{"compound": "TaNi2Al", "space_group": "Fm-3m", "system": "(110) surface, 12.6 Å film", "method": "r²SCAN+rVV10", "work function φ [eV]": 4.56}
{"compound": "HfMnF6", "space_group": "Fm-3m", "system": "neutral Hf interstitial, supercell size: 32 atoms", "method": "PBEsol", "remark": "doubtful", "calculated largest spacing between adjacent energy levels near the Fermi level [eV]": 0.494}